Simulation summary

Formula, Case, Theory, Remark, Lower limit of log10 of the uptake rate on Mo(110) over that on Si3N4 (150 °C), Lower limit of log10 of the uptake rate on Mo(110) over that on Si3N4 (250 °C), Lower limit of log10 of the uptake rate on Mo(110) over that on Si3N4 (350 °C), Upper limit of log10 of the uptake rate on Mo(110) over that on Si3N4 (150 °C), Upper limit of log10 of the uptake rate on Mo(110) over that on Si3N4 (250 °C), Upper limit of log10 of the uptake rate on Mo(110) over that on Si3N4 (350 °C)
"bare Mo(110) vs. amorphous Si3N4, NH2 and NH densities 4.3 and 4.3 nm⁻²", "initial uptake of tricarbonyl(cycloheptatriene)molybdenum after the inhibitor acetylacetone (enol) (100 Pa; a layer with a one-molecule gap in each cell wherever it stays), precursor at 10 Pa", transition-state theory on optB88-vdW//r2SCAN+rVV10 (no better than guessing on published processes), "r2SCAN+rVV10 missed its lab check on sticking probabilities; first steps on ideal surfaces, not a film's selectivity; one patch of a glass that a learned potential made; the limits are for a further step that takes 1 s or no time; the slab has a lower form; this approach missed its lab check on selectivity; uptake on Mo(110) is rough", 2.9, -0.8, -3.2, 12.0, 10.6, 9.4